Simulation summary

vacancy-ordered double perovskite cesium tin(IV) iodide, +1.5% biaxial strain in the (001) plane | r²SCAN | elastic strain energy 0.846 meV atom⁻¹ | average in-plane normal stress (+ tensile, − compressive) 0.185 GPa
WSeTe, 2D slab, +4.8% biaxial strain in its plane | Stillinger-Weber (force field) | elastic strain energy 55.88 meV atom⁻¹ | average in-plane stress (tensile positive) 5.010 N/m
PbZr$_{3}$O$_{4}$F$_{6}$ (Fm$\bar{3}$m, No. 225), -1.5% biaxial strain in the (001) plane | GGA-PBEsol | elastic strain energy 4.734 meV atom⁻¹ | average in-plane normal stress (+ tensile, − compressive) -4.076 GPa
YScGaN$_{3}$ (P3m1, No. 156), -1.2% biaxial strain in the (0001) plane | SevenNet-l3i5 (machine-learned potential) | elastic strain energy 4.174 meV atom⁻¹ | average in-plane normal stress (+ tensile, − compressive) -4.679 GPa